magnesium oxide, Ga dopant on a Mg site next to a H interstitial, charge +1, spin 1/2, about C4v symmetry, nucleus: Mg with 6 O at 2.04 to 2.20 Å and 1 H at 2.28 Å, 2.28 Å from the atom with the most spin, mean of 4 alike by HSE (remark: this charge is never the stable one) -> ²⁵Mg NQCC -4.09 MHz, asymmetry parameter η 0.84, net unpaired spin inside the atomic Voronoi polyhedron -0.001 electrons